compound, symmetry, method, remark, result
Y2IrPdAl4, Amm2, r2SCAN, -, absorption cross section per unit volume of a small sphere in water from 400 to 700 nm 19 μm²/μm³; absorption cross section per unit volume of a small sphere in water from 700 to 1350 nm 5.9 μm²/μm³
CaUAs2, R-3m, r2SCAN+rVV10, -, separation of the two highest valence bands in the VBM spin channel 0.00 eV
Ni3GeSe2S2, C2, r2SCAN, -, centre of gravity of the occupied Se 4p states with respect to the top of the valence band -4.19 eV; number of electrons in occupied 3p states per S atom 4.7; centre of gravity of the occupied S 3p states with respect to the top of the valence band -4.86 eV
MoNiPt6, P4/mmm, r2SCAN, -, Mo 4d PDOS at E_F (states/eV/Mo atom) 1.19; Ni 3d PDOS at E_F (states/eV/Ni atom) 1.31; Pt 5d PDOS at E_F (states/eV/Pt atom) 0.71
In3AsSe3, Cm, HSE06, -, "calculated smallest direct band-gap energy E_g,dir 0.93 eV; calculated energy gap including spin-orbit interaction 0.90 eV"
Ag5Zn2Al4, C2/m, r2SCAN, -, real part of the dielectric function at 633 nm -11; imaginary part of the relative permittivity at 633 nm 29
BeMoF5, C2/c, r2SCAN+U shifted to the HSE06 gap, -, n_b(589 nm) 1.51; principal refractive index at 589 nm (axis inclined 30° to c) 1.51; refractive index for 589 nm light polarised at an angle of 59° to the a-axis 1.55
Mg5Pt4Cu, P4/mmm, r2SCAN, "metallic, and in good metals electrons carry most of the heat", bulk modulus divided by modulus of rigidity 2.09; longitudinal wave speed c_L 4.34 km s⁻¹; sound velocity v_T (shear mode) 2.35 km s⁻¹; average sound velocity 2.62 km s⁻¹; characteristic Debye temperature Θ 314 K; minimum lattice thermal conductivity 0.81 W m⁻¹ K⁻¹
MnPtSbO6, Pc, r2SCAN+U, -, mean local plus induced spin moment per Mn atom 4 μ_B
Mn3OF5, C2/m, r2SCAN+U, -, shortest Mn–O bond length 1.89 Å; shortest Mn–F bond length 2.00 Å
C13H15N3O3, Cc, r2SCAN+rVV10, -, hole effective mass along a direction 22° from [10−1] 7.2 m_0; m_h* along b 16 m_0; hole effective mass along a direction 3° from [101] 38 m_0
MnRh2Ga3, P4/mmm, r2SCAN, -, bare intraband plasma frequency ħω_p 3.77 eV; smallest eigenvalue of the unscreened plasma frequency tensor 3.68 eV; first (lowest) plasmon energy 18.95 eV; localised surface plasmon Q factor (−ε_1/ε_2) for 633 nm light 0.08; solar energy absorption of an opaque layer 43 %; VLT (10 nm film) 29 %